{"compound": "orthorhombic S4Ta2Tl", "space_group": "Pmc2_1, orthorhombic", "system": "(100) surface plane", "method": "r2SCAN", "surface formation energy [J m⁻²]": 0.13}
{"compound": "orthorhombic N16Re3Sc6Ta5", "space_group": "Amm2, orthorhombic", "system": "(311) surface plane", "method": "PBEsol", "surface formation energy [J m⁻²]": 2.49}